Calculated properties

- RuO(OH)(a) → RuO(a) + OH(a) on the ruthenium (10-11) surface: harmonic transition-state theory on optB88-vdW//rev-vdW-DF2 (remark: the same calculation in rev-vdW-DF2 missed its lab check on barriers) log10 kf(200 °C) in s⁻¹ 6.3, log10 kf(300 °C) in s⁻¹ 7.5, log10 kf(400 °C) in s⁻¹ 8.3, log10(k_rev/s⁻¹) at 300 °C, per site at unit coverages 8.8
- the reaction NH2* → NH* + H* on Mo(110) precovered with 12.5 NH per nm², 1.12 nm² cell: harmonic transition-state theory on rev-vdW-DF2 (remark: this method missed its lab check on clean surfaces' barriers; the barrier may be too high, as the path starts above the reactants' lowest state) log10 kf(200 °C) in s⁻¹ 3.7, log10 kf(300 °C) in s⁻¹ 5.4, log10 kf(400 °C) in s⁻¹ 6.6
- step Al(acac)Cl2_ad → Al(acac)Cl_ad + Cl_ad on the Al/Sc-terminated Al3Sc(111) slab, acac: acetylacetonate: harmonic transition-state theory on r²SCAN+rVV10//rev-vdW-DF2 (remark: the same calculation in rev-vdW-DF2 missed its lab check on barriers) log10 kf(200 °C) in s⁻¹ 8.8, log10 kf(300 °C) in s⁻¹ 9.5, log10 kf(400 °C) in s⁻¹ 10.1, log10(k_rev/s⁻¹) at 300 °C, per site at unit coverages 10.6, log10 of the fraction of gas-phase collisions with the surface that lead to reaction at 300 °C 0.0
- the reaction Rh(C2H5)F5* + H* → RhF5* + C2H6* on Rh(111): harmonic transition-state theory on optB88-vdW//rev-vdW-DF2 (remark: the same calculation in rev-vdW-DF2 missed its lab check on barriers; only an estimate, as no saddle converged) 200 °C forward rate constant per site at unit coverages, log10(k/s⁻¹) -1.9, 300 °C forward rate constant per site at unit coverages, log10(k/s⁻¹) 0.8, 400 °C forward rate constant per site at unit coverages, log10(k/s⁻¹) 2.7, log10(k_rev/s⁻¹) at 300 °C, per site at unit coverages -3.3